{"formula": "SrTiV2O8", "sg": "C2/m", "xc": "r2SCAN", "magnetic moment [μB/atom]": 0.00}
{"formula": "CsGaS2-mC16", "sg": "C2/c", "xc": "r²SCAN+rVV10", "shear modulus μ [GPa]": 9, "Young's modulus (Y) [GPa]": 24}